the reaction NbCl5* → NbCl4* + Cl* on Si-terminated NbSi2(10-12) precovered with 5.2 I per nm², 1.53 nm² cell
functional: RPBE//rev-vdW-DF2
remark: only an estimate, as no saddle converged; the reactant is unbound in this method, so this means little
forward barrier Ea,fwd, referenced to the adsorbed reactant: 0.35 eV

cleavage of SiH2Cl2* into SiH2Cl* + Cl* on a tetragonal WSi2(112) slab terminated by Si and pre-covered by 4.0 N(CH3)2 per nm², 1.24 nm² cell
functional: rev-vdW-DF2
remark: this method missed its lab check on clean surfaces' barriers; the barrier may be too high, as the path starts above the reactants' lowest state
forward barrier Ea,fwd, referenced to the adsorbed reactant: 1.04 eV
reverse barrier referenced to the products adsorbed separately: 1.80 eV
TS energy vs. gas-phase reactant: 0.72 eV
change in apparent activation energy relative to the clean surface, both measured from the gas phase: 0.62 eV